Computed values

cesium potassium gold oxide Cs2KAuO2 (P42/mnm) / r2SCAN+rVV10 / density 5.63 g/cm3 / energy relative to the most stable decomposition products 39 meV/atom / cohesive energy 3.15 eV per atom
SbSeI (Pnma) / diffusion Monte Carlo on cohesion (with LDA's fixed nodes, against r2SCAN+rVV10) / ΔE_coh (DMC − DFT) -0.16 eV per atom
potassium copper fluoride KCuF4 (Cmc21) / HSE06+D3 / magnetic moment 0.00 μB/atom
ZnPtC2N2 (Cmcm) / r²SCAN / calculated electronic band gap 0.20 eV